Computed values

Task: estimate the r2SCAN+rVV10 result for a T-phase (P42/nmc) Hf0.5Zr0.5O2 (001) film with 4 layers of metal ions and vacuum on both sides (indexed on a 3.6 × 3.6 × 5.2 Å cell, Hf and Zr in alternate planes, in-plane lattice relaxed, with areas as cut, bare) (remark: not checked against measurements; the film left that phase as it relaxed, and what it became depends on the search).
Answer: average metal–oxygen bond distance for surface O bonded to 2 cations 1.97 Å, Bader partial charge averaged over surface oxygen atoms bridging 2 cations -1.24 e, average metal–oxygen bond distance for surface O bonded to 4 cations 2.21 Å and Bader partial charge averaged over surface oxygen atoms bridging 4 cations -1.37 e

Task: estimate the r2SCAN+rVV10 result for a freestanding HfO2 membrane with (001) faces and 6 cation layers, derived from the polar oIII polymorph (Pca2_1) (1 H2O added per 26 Å² cell on each of the two surfaces, polar c axis, (+) and (−) faces those of the as-cut slab) (remark: not checked against measurements; the film left that phase as it relaxed, and what it became depends on the search).
Answer: mean d(M–O_2c) at the P⁺ surface 1.96 Å, average Bader charge of O_2c on the P+ surface -1.22 e, mean d(M–O_4c) at the P⁺ surface 2.19 Å, average Bader charge of O_4c on the P+ surface -1.36 e, avg. OH–cation bond length (OH bound to 1 cation, positive polar face) 2.03 Å and Bader charge averaged over OH species bonded to 1 cation at the surface with positive bound charge -0.66 e